Pt3Ag5 (space group P4/mmm, #123), substitutional Cd impurity at the Ag site (Cd_{Ag}) (site 2 of 3), substituted fraction x = 1/20 / DFT-HSE06 (remark: doubtful) / average DOS within approximately ±0.4 eV of the Fermi level: 0.518 states/eV per atom
ScNbO4(010) surface (space group C2/c, #15), slab thickness = 5.2 Å / r2SCAN+D3(BJ)-ATM (remark: doubtful: the cells may differ in a second way, such as a distortion that only some of them made, so their differences needn't come from the stated change) / E_surf: 1.25 J m-2
NiAgCu2 (space group R3m), (11-20) surface, 5.3 Å film / HISS (remark: doubtful) / work function: 4.13 eV
Ni3Ge2(0001) surface (space group R-3m, #166), slab thickness = 12.2 Å / DFT-HSE06 (remark: doubtful: it includes the strain energy of another functional's geometry) / E_surf: 1.47 J m-2
Mg5Se4Te (space group I-4m2, #119) / rVV10 / Debye temperature Θ_D from the average sound velocity: 234.1 K
SrPb2C3O9 (space group C2, #5) / DFT-PBEsol / theoretical band gap: 3.74 eV
In2Al2NP3(11-20) surface (space group P3m1, #156), slab thickness = 5.8 Å / HSE12s / theoretical band gap: 1.87 eV
Ti5MnIr6 (space group Immm) / DFT-r2SCAN / average DOS within approximately ±0.4 eV of the Fermi level: 0.562 states/eV per atom / spin polarization ratio near the Fermi energy: -15.95 % / maximum local spin moment: 3.424 μ_B
Sr4CaO5 (space group I4/m), (110) surface, 11.3 Å film / DFT-HSE06 / ionization energy: 4.19 eV
Ag2InGaTe4(100) surface (space group I-42m, #121), slab thickness = 9.4 Å / WC / EA: 4.01 eV
TiNb2Ru4Al (space group R-3m, #166), neutral antisite Ti on the Nb sublattice (Ti_{Nb}), 32-atom supercell / DFT-r2SCAN / average outward displacement of the defect's nearest neighbors: -0.011 Å / maximum host-atom displacement: 0.024 Å
YAlCO (space group P63mc, #186), substitutional N impurity at the C site (N_{C}), substituted fraction x = 1/8 / DFT (LDA) (remark: doubtful: it includes the strain energy of another functional's geometry) / substitutional energy: -1.90 eV